r2SCAN molecular dynamics run on (0001) face of graphite, one impact of a neutral 48 eV Ar atom, incident along the normal, aimed at a point 0.1 Å from the highest C atom, on a line that passes 0.10 Å from C at the top and 1.36 Å from C at the top, slab at 0 K, depths below the host's highest atom, negative above it (remark: one trajectory, not a mean) finished: slab kinetic energy at 182.6 fs = 16.56 eV, slab kinetic energy at 347.7 fs = 14.27 eV